[r2SCAN] an O vacancy with added 2 H near the interface of amorphous HfO2 on amorphous In2O3, 2.0 Å into the amorphous HfO2 from interface 1 (remark: one site in one model; shallow levels aren't counted; the passivant doesn't stay bonded at the defect): thermodynamically stable charge state for all Fermi levels in the gap of amorphous In2O3 = 4 e